Simulation summary

DFT (LDA) run on BiSbSe₃, two-dimensional structure, untwisted bilayer, Se over a subsurface Se site of the other layer finished: theoretical bandgap energy = 0.35 eV
HSE06@PBE run on Br₂Pb, two-dimensional structure, untwisted bilayer, Br over a subsurface Br site of the other layer finished: theoretical bandgap energy = 3.44 eV
DFT-PBEsol run on GeMgN₄SiSn (No. 6), (2,2) superlattice finished: theoretical bandgap energy = 0.85 eV
HSE06@PBE run on AlGaN₂ (No. 31), (4,4) superlattice finished: theoretical bandgap energy = 3.58 eV
DFT-PBEsol run on CoMn (No. 187) finished: theoretical bandgap energy = 0.00 eV
PW91 run on CoIrPt (No. 156) (remark: not the ground state) finished: theoretical bandgap energy = 0.00 eV
HSE03 run on CdHg₂S₄Zn (No. 156), (1,1) superlattice finished: theoretical bandgap energy = 1.16 eV
PBE0 run on GeHf₂O₈Si (No. 65) finished: theoretical bandgap energy = 4.12 eV
DFT (LDA) run on SnS2, sheet, two layers, parallel, S over S finished: theoretical bandgap energy = 1.31 eV
DFT-HSE06 run on InSe, two-dimensional structure, double layer, interlayer rotation 180°, Se–Se eclipsed across the interface finished: theoretical bandgap energy = 2.01 eV
PBE+D3(BJ) run on Te₂V, two-dimensional structure, double layer, interlayer rotation 180°, Te–Te eclipsed across the interface finished: theoretical bandgap energy = 0.00 eV
GW (G₀W₀@PBE) run on Mo2S2TeSe (P3m1), 1 + 1 superlattice finished: theoretical bandgap energy = 0.82 eV